Calculated properties

Within PBEsol on HSE06 geometries, a defect pair of the H interstitial and Al incorporated on the Hf sublattice in hafnium oxide (HfO2) (space group Pca21) (charge -1, spin 1/2, about C1 symmetry, nucleus: Hf with 7 O at 2.04 to 2.26 Å, 3.22 Å from the atom with the most spin) (remark: this charge is never the stable one; the electron may be partly the host's own) is found to have a local spin population from Voronoi analysis of 0.198 electrons.

A defect pair of the Cr interstitial and a substitutional Au dopant in diamond cubic silicon (charge +1, spin 1, about C3v symmetry, nucleus: Si with 4 Si at 2.36 Å, 6.1 Å from the atom with the most spin, mean of 6 alike) was studied in r2SCAN on HSE06 geometries (remark: may be spin-contaminated), where its local spin population from Voronoi analysis equals -0.024 electrons.

Within hybrid DFT (HSE06), Au on Hf's site in HfZrO4 (space group Pc) (polar orthorhombic phase, Hf and Zr in alternate (001) planes, charge 0, spin 1/2, about C1 symmetry, nucleus: Zr with 7 O at 2.02 to 2.26 Å, 2.13 Å from the atom with the most spin) is found to have a local spin population from Voronoi analysis of -0.007 electrons, a s-orbital spin population in the atom's PAW sphere of -0.001 electrons and an atomic d spin population ρd (PAW sphere) of -0.005 electrons.

Within r2SCAN on HSE06 geometries, Hg incorporated on the Al sublattice in alpha-alumina (charge 0, spin 1/2, about C1 symmetry, nucleus: Hg with 6 O at 2.05 to 2.31 Å, part of the defect, 2.2 Å from the atom with the most spin) is found to have a local spin population from Voronoi analysis of 0.232 electrons.